{"compound": "Br/Ge(100) adatom system (clean substrate, p(2×2) asymmetric-dimer model)", "system": "0.78/nm² coverage", "method": "r2SCAN+rVV10", "length of the shortest adsorbate-to-surface Br-Ge bond [Å]": 2.35}